First-principles data

| crystal | symmetry | system | theory | remark | result |
|---|---|---|---|---|---|
| trigonal Zn3Mg5O8 | No. 156 | - | M06-SX | - | computed maximum bandgap in the neighbourhood of the Fermi energy 3.838 eV; computed E_gap (HOMO-LUMO) 3.838 eV |
| trigonal AlIn3As2Sb2 | No. 156 | Te substitutional on Sb (Te_Sb) (site 2 of 2), 1 in 8 | DFT (PBEsol) | doubtful | ΔE_sub -0.1 eV |